Calculated properties

compound & space group & functional & B$_{0}$ [GPa] \\
\hline
YHf$_{3}$Ir$_{2}$ & Fmm2 & r²SCAN & 139 \\
La$_{2}$Pd$_{6}$Sb & R$\bar{3}$m & r²SCAN & 111 \\
FeTi$_{2}$O$_{2}$(PO$_{4}$)$_{2}$ & P2$_{1}$/c & r2SCAN+U & 100 \\
PrZnGa3 & I4mm & r²SCAN & 79 \\
BaFeF4 & Cmc21 & r²SCAN & 59 \\
Sr$_{3}$Al$_{3}$NbSi$_{2}$O$_{14}$ & P321 & r²SCAN & 107 \\
CaFe2O4-type CaCo$_{2}$O$_{4}$ & - & r²SCAN & 217 \\
MgPdTe & F$\bar{4}$3m & r2SCAN+rVV10 & 87 \\